Formula & Symmetry & Case & Functional & Remark & C 1s binding energy minus that of carbon substituting for silicon in charge state 0 [eV] \\
\hline
alpha-quartz SiO2 & P3221 & C on O's site next to C on Si's site, charge 0, atom: C with 2 O at 1.33 to 1.34 Å and 1 C at 1.36 Å, part of the defect & PBEsol ΔSCF on r²SCAN geometries & such values missed their lab check & -4.04 \\